First-principles data

[r2SCAN] simple cubic silicon: electronic density of states near the Fermi level (within about 0.2 eV) = 0.397 states/eV per atom
[PET-OMat-S+D3(BJ) (machine-learned potential)] rutile GeO2 (P42/mnm), +2.25% shear strain between [100] and [001]: strain-induced change in total energy = 2.143 meV atom⁻¹, σ_shear = 3.141 GPa